The reaction O-H* + O-Ti(NMe2)3* → (O)2Ti(NMe2)2* + HNMe2 (later ligand exchange; following O-H* + Ti(NMe2)4 → O-Ti(NMe2)3* + HNMe2; the grafted Ti is bonded to one O and one OH of the surface) on hydroxylated hexagonal La2O3(0001), with 10.0 OH per nm² (1.20 nm² cell) was studied in HSE06-D3(BJ)//r²SCAN+rVV10 (remark: not checked against measurements; includes a rearrangement after desorption; other bonds change too), where its energy required to desorb the gaseous product equals -0.14 eV.
The etch step (*O)SiF3 + SF4(g) → *OSF3 + SiF4(g) (SF4 breaking the last Si-O back bond; once the site has reacted with 1 HF) on α-quartz SiO2(0001) with a silanol number of 9.7 OH/nm² (all geminal) (simulation box with 1.44 nm² in-plane area) was studied in HSE06-D3(BJ)//r²SCAN+rVV10 with a ωB97M-V cluster correction (remark: not checked against measurements; a better way to the gas may need less), where its E_des of the gaseous product equals 0.02 eV.
Within rev-vdW-DF2//r²SCAN+rVV10, the etch step *Ru + *Br → RuBr(g) (the Ru is an adatom, and takes Br from the terrace) on Ru(10-10) with a terrace Br density of 1.1 per nm² (periodic surface cell, 0.92 nm² in area) (remark: not checked against measurements; its electronic state is in doubt; r2SCAN+rVV10's magnetism here may be an artefact; the open-shell product is less sure) is found to have an E_des(product) of 6.78 eV.
The reaction NH3(g) + C2H5* → NH2* + C2H6(g) (exchange with a surface group; the molecule's H atom bonds to the surface group's C atom, and the rest of the molecule stays on the surface) at a surface Ga atom on otherwise clean GaN(10-10) (a neighbouring N bears H, 1.32 nm² cell) was studied in RPBE//r²SCAN+rVV10 (remark: not checked against measurements; includes a rearrangement after desorption), where its energy required to desorb the gaseous product equals -0.77 eV.
The reaction O-H* + Sn(iPr)(NMe2)3 → O-Sn(iPr)(NMe2)2* + HNMe2 (first ligand exchange) on hydroxylated α-Al2O3(0001), with 15.3 bridging OH per nm² (simulation box cross-sectional area: 1.37 nm2) was studied in RPBE//r²SCAN+rVV10 (remark: not checked against measurements; includes a rearrangement after desorption), where its ΔE_des (gaseous product) equals -1.46 eV.
The etch step *Ga + *PH2 + HBr(g) → *Ga-Br + PH3(g) (HBr turning PH2 into PH3; once the site has reacted with 2 HBr) on GaP (110) surface, no adsorbates (periodic surface cell, 1.25 nm² in area) was studied in r²SCAN+rVV10 (remark: not checked against measurements; a better way to the gas may need less), where its E_des(product) equals 1.02 eV.